Q: What does PBEsol give for GeSiN2O [P2_1] (+1.5% isotropic strain within the (100) plane)?
A: The conduction-band effective mass is 0.41 m_0.

Q: What does r²SCAN+D3(BJ) give for Rh2O3 [R-3c] (+1% biaxial strain in the (0001) plane)?
A: The conduction-band effective mass is 2.42 m_0.

Task: estimate the PBEsol result for Y3CF5 [P-62m].
Answer: conduction-band effective mass 0.59 m_0

Q: What does PBE give for potassium tungstate [C2/m] (under 9 GPa)?
A: The conduction-band effective mass is 4.36 m_0.

Q: What does GLLB-SC give for Hf3ZrO8 [P4/mmm]?
A: The conduction-band effective mass is 1.05 m_0.

Q: What does PBE+U give for CSiO4 [P-3m1] (remark: doubtful)?
A: The conduction-band effective mass is 0.44 m_0.

Q: What does PBE give for Al3InAs3Sb [Ima2]?
A: The conduction-band effective mass is 0.09 m_0.

Task: estimate the PBE result for thortveitite-type indium germanate (+2.4% isotropic strain within the (010) plane).
Answer: conduction-band effective mass 0.21 m_0

Q: What does PBEsol give for Ga4Al2P5As [Pmm2] (-1% uniaxial strain along [010])?
A: The conduction-band effective mass is 0.37 m_0.

Q: What does PBEsol give for SnSiC2 [P3m1]?
A: The conduction-band effective mass is 0.42 m_0.

Q: What does r2SCAN give for NaScSe2O6 [Pnma] (+6.75% shear strain between [010] and [100]) (remark: doubtful: the cells may differ in a second way, such as a distortion that only some of them made, so their differences needn't come from the stated change)?
A: The conduction-band effective mass is 2.14 m_0.

Q: What does LDA give for Sn2F3I [Cmcm] (ε_[100] = +0.5%, uniaxial) (remark: doubtful)?
A: The conduction-band effective mass is 0.58 m_0.

Q: What does PBE give for BaO2 [Pnma]?
A: The conduction-band effective mass is 0.95 m_0.

Task: estimate the RPBE result for cubic perovskite cesium tin chloride.
Answer: conduction-band effective mass 0.25 m_0

Q: What does LDA give for Ga3InO6 [R3] (+1.5% isotropic strain within the (0001) plane)?
A: The conduction-band effective mass is 0.21 m_0.

Q: What does AM05 give for a sheet of InS (-1.2% uniaxial strain along a shortest lattice vector)?
A: The conduction-band effective mass is 0.24 m_0.